Crystal; Symmetry; System; Functional; Surface ionization energy [eV]
FeCr2Se4(110) surface; C2/m; Se termination above Cr, from the bulk band edges; HSE06; 5.82
mackinawite (FeS); P4/nmm; (001) surface, ending in S over 2 Fe, from the bulk band edges; HSE06; 5.98